First-principles data

- Al2GaN3 in #186: PET-OMat-S (machine-learned potential) mean lattice thermal conductivity at 300 K 136.1 W/(m K), lattice thermal conductivity across the c axis at 300 K 158.7 W/(m K), lattice thermal conductivity along the c axis at 300 K 90.94 W/(m K), mean lattice thermal conductivity at 300 K with a single isotope of each element 142.7 W/(m K)
- Ta3N2 in R-3c: rSCAN volume 12.3 Å³ per atom